titanite-type CaGe2O5(10-1) surface in C2/c, terminated by half a plane of GeO2 over O, from the bulk band edges | HSE06 | ionisation energy 7.98 eV
Tl2MnF5·H2O in Cmcm, (010) surface, ending in 2 F over 2 Tl, from the bulk band edges | r²SCAN+U+rVV10 | ionisation energy 6.26 eV